Task: estimate the GLLB-SC result for scheelite SrWO4 (I41/a) (-3.6% biaxial strain in the (110) plane).
Answer: calculated energy gap 6.85 eV